C40 VSi₂ (space group P6₄22, #181) | PBEsol | formation energy: -0.6 eV atom⁻¹; vs experimental value: formation enthalpy -30 kcal/mol (298 K)
Hf₄CN₃ (space group R-3m, #166), neutral N monovacancy (site 1 of 2), 32-atom supercell, referenced to the pure elements | r2SCAN | E_form: 3.7 eV
(010) beta-LiAsSe₂ surface, film thickness 8.1 Å | revPBE+D3(BJ) (remark: doubtful: it includes the strain energy of another functional's geometry) | γ_surf: 0.5 J/m^2
ScSbSTe₂, 2D slab | PBE (remark: doubtful) | ionisation energy: 3.4 eV
Li₃BaGaTe₄ (space group P-43m, #215), neutral Te-on-Li antisite, 36-atom supercell, referenced to the pure elements | PBEsol | E_form: 2.4 eV
InGaSc₂N₄ (space group P3m1, #156), neutral Sc interstitial, 32-atom supercell, referenced to the pure elements | PBE | E_form: 2.5 eV
ScFeO₃ (space group R32, #155), Pt-for-Sc substitution, 1/8 substitution | PBE (remark: not the ground state) | cell length a: 5.245 angstrom | c-axis lattice parameter: 14.17 angstrom | ⟨dNN⟩ (dopant site, 6-fold coordination): 2.052 angstrom | ΔV/V (per-atom volumes): -0.237 %
Au, slab cut parallel to the (111) plane, thickness: approx. 13 Å | PBEsol | E_vac − EF: 5.1 eV
ScF₃ (space group Pm-3m, #221), neutral interstitial H atom, 32-atom host supercell | PBEsol | theoretical max. energy gap near EF: 4.021 eV | theoretical gap between the highest occupied and lowest unoccupied levels: 4.021 eV
LiAgTe (space group F-43m) | PBEsol | cell length a: 6.502 angstrom | crystal density: 5.858 g cm⁻³ | average nearest-neighbor distance: 2.815 angstrom | shortest interatomic distance: 2.815 angstrom
Ti₅Se₄ (space group I4/m, #87) | r2SCAN | cell length a: 9.680 angstrom | c-axis lattice parameter: 3.496 angstrom
thortveitite-type In₂Ge₂O₇ | SevenNet-l3i5+D3(BJ) (machine-learned potential) | formation energy: -1.7 eV atom⁻¹
ZrNiSi2 (space group Pmn21), (100) surface, 9.6 Å film | PBE | E_vac − EF: 4.0 eV
Fe2O3 (space group R-3c) | PBE | cell length a: 4.772 angstrom | c-axis lattice parameter: 13.31 angstrom | crystal density: 6.061 g cm⁻³ | average nearest-neighbor distance: 1.895 angstrom | shortest interatomic distance: 1.895 angstrom; vs experimental value: a = 5.034, c = 13.749 Å (hematite (alpha)), density 5.25 g/cm³ (hexagonal, 298 K)
BiSbTe₃ (space group P2/m, #10), 2D slab, 1 monolayer | PBE (remark: doubtful: it includes the strain energy of another functional's geometry) | formation energy: -0.2 eV atom⁻¹
Hf4C3N (space group Pm-3m), neutral O interstitial, 32-atom cell, from the pure elements | SCAN (remark: doubtful: it includes the strain energy of another functional's geometry) | E_form: 0.2 eV
Hf₄Se₃STe₄, 2D slab | HSE06 (remark: doubtful: it includes the strain energy of another functional's geometry) | ΔE_mix vs. isostructural 2D HfSeTe and 2D HfSTe: -2.538 meV per atom
(110) LiH surface (space group Fm-3m, #225), film thickness 9.8 Å | PBE+D4 | electron affinity χ: 1.2 eV
ZrBr3 (space group P63/mcm), neutral B interstitial, 24-atom cell | LDA | density of states within about 0.4 eV of the Fermi energy: 0.275 states/eV per atom
AlBN₂ (space group Pmc2₁, #26), neutral interstitial H atom, 64-atom host supercell | r2SCAN | theoretical max. energy gap near EF: 2.746 eV | theoretical gap between the highest occupied and lowest unoccupied levels: 1.576 eV
Ge₂SSe (space group P2₁/m, #11), 2D slab, 1 monolayer | rev-vdW-DF2 | formation energy: -0.2 eV atom⁻¹
SnGeSe₂ (space group P2₁/m, #11), 2D slab, 4 layers thick | rev-vdW-DF2 | average nearest-neighbor distance: 2.642 angstrom | z_max − z_min of the atomic positions: 19.82 angstrom | average interlayer spacing: 5.719 angstrom
Ti₂TaNbO₈ (space group Immm, #71) | PBEsol | net magnetization: 0.1 μ_B/atom
Al₄GeO₈ (space group C2/m, #12), neutral Al interstitial, 26-atom host supercell | PBEsol | net spin magnetisation per cell: 1 μB | largest local magnetic moment (spin contribution): 0.052 μB